Computed values

BaSr2Ge3O9 (space group P-1) | HSE | formation energy: -2.4 eV per atom